Computed values

compound  space group  method  result
Ti2AlSi3  Amm2  DFT (r2SCAN)  B0 133 GPa
BiIn4Te3  I4/mmm  r2SCAN+rVV10  shear modulus G 23 GPa; Young's modulus 61 GPa
V₂Mn₃Al intermetallic  P3̄m1, no. 164  DFT (r2SCAN)  redness minus yellowness (a* − b*) -2.3
Al2SbP  I-42d  r2SCAN+rVV10  lattice thermal conductivity κa at 300 K from r2SCAN BTE calculations 32.77 W m⁻¹ K⁻¹; phonon thermal conductivity along b at 300 K from r²SCAN Boltzmann transport calculations 32.77 W m⁻¹ K⁻¹; κph ∥ c (300 K, BTE, r2SCAN) 30.23 W m⁻¹ K⁻¹; cutoff MFP giving half of the total lattice thermal conductivity at 300 K by the BTE with the r2SCAN meta-GGA 543.0 nm; Tr(κL)/3 of the isotopically pure material at 300 K (BTE, r2SCAN functional) 32.31 W m⁻¹ K⁻¹; proportion of heat-carrying phonon scattering due to four-phonon interactions in an r2SCAN BTE calculation at 300 K 7.0 %